Compound; System; Functional; Remark; Result
C2H2* → 2 CH* on mixed Al/Co-terminated CoAl(110) with 4.4 AlCl/nm² preadsorbed; surface cell area 0.91 nm²; optB88-vdW//rev-vdW-DF2; "the same calculation in rev-vdW-DF2 missed its lab check on clean surfaces' barriers; the barrier may be too high, as the path starts above the reactants' lowest state"; "ETS − EIS, with the adsorbed reactant as initial state 1.74 eV; ETS − E(separately adsorbed products) 1.29 eV; transition-state destabilization relative to the clean surface, both energies referenced to the gas (positive = less stable) 0.14 eV"
amorphous In-Ga-Zn oxide (In:Ga:Zn = 1:4:1); "Zn atom (bonded to 4 O; 2.88 Å from the defect) at an O vacancy holding two H (charge 0; as two H on metals; the missing O was bonded to 3 Ga; nearest metals Ga at 2.1 Å, Ga at 2.3 Å, Ga at 2.9 Å, Zn at 3.0 Å and Ga at 3.2 Å)"; LAK on r2SCAN geometries; "such values missed their lab check; a learned potential made the glass; includes a lasting rearrangement of the glass"; electric quadrupole interaction constant C_Q(⁶⁷Zn) 8.9 MHz